DFT results

- WTiO₄ (Cmmm), (010)-plane biaxial strain: +3%: LAK average DOS within approximately ±0.2 eV of the Fermi level 0.705 states/eV per atom
- InBi (P6₃mc): revPBE (remark: doubtful) average DOS within approximately ±0.2 eV of the Fermi level 0.055 states/eV per atom
- Zr2Ti3N5 (C2/m), -2.4% uniaxial strain along [001]: DFT-PBE average DOS within approximately ±0.2 eV of the Fermi level 0.411 states/eV per atom, strain energy per atom 6.708 meV/atom, uniaxial stress σ (positive in tension) -8.154 GPa
- PtCu₂ (Fm3̄m): LAK (remark: doubtful) average DOS within approximately ±0.2 eV of the Fermi level 0.394 states/eV per atom, Fermi velocity averaged over the Fermi surface 3.255 10⁵ m/s
- B2 ScCd: DFT (r2SCAN) average DOS within approximately ±0.2 eV of the Fermi level 0.872 states/eV per atom, Fermi velocity averaged over the Fermi surface 3.918 10⁵ m/s
- In₂GaSbAs₂ (P3m1): DFT-PBEsol average DOS within approximately ±0.2 eV of the Fermi level 0.080 states/eV per atom
- TaCrTiC (P3̄m1), pressurized to 15 GPa: DFT-PBEsol average DOS within approximately ±0.2 eV of the Fermi level 0.935 states/eV per atom
- ZrMoN₂ (P3̄m1): PW91 average DOS within approximately ±0.2 eV of the Fermi level 0.317 states/eV per atom, Fermi velocity averaged over the Fermi surface 3.584 10⁵ m/s
- NbTi3C2Si2 (Pmm2), +1% biaxial strain in the (010) plane: optB88-vdW average DOS within approximately ±0.2 eV of the Fermi level 0.724 states/eV per atom, strain energy per atom 2.880 meV/atom, mean in-plane normal stress in the tension-positive convention 2.932 GPa
- W4Mo (I4/m): DFT (LDA) average DOS within approximately ±0.2 eV of the Fermi level 0.498 states/eV per atom
- SrCaRu₂O₆ (Amm2): DFT-PBE average DOS within approximately ±0.2 eV of the Fermi level 0.628 states/eV per atom
- TiTaRuAl (P4mm), keeping the TiTaRuCo lattice: rSCAN average DOS within approximately ±0.2 eV of the Fermi level 0.944 states/eV per atom, Fermi velocity averaged over the Fermi surface 1.958 10⁵ m/s
- Al4NbRu5 (P4/m), +3% shear strain between [110] and [001]: optB86b-vdW average DOS within approximately ±0.2 eV of the Fermi level 0.560 states/eV per atom
- TiNbN2 (P-6m2): DFT-PBE average DOS within approximately ±0.2 eV of the Fermi level 0.455 states/eV per atom, Fermi velocity averaged over the Fermi surface 2.229 10⁵ m/s, spin polarisation of the electronic states near the Fermi level -20.46 %, maximum local spin moment 0.422 μ_B
- PbGeMo₂Te₆ (R3): rev-vdW-DF2 average DOS within approximately ±0.2 eV of the Fermi level 0.473 states/eV per atom, spin polarisation of the electronic states near the Fermi level 81.30 %, maximum local spin moment 1.872 μ_B
- TiMoC (P3m1): DFT-PBEsol average DOS within approximately ±0.2 eV of the Fermi level 0.622 states/eV per atom, Fermi velocity averaged over the Fermi surface 2.103 10⁵ m/s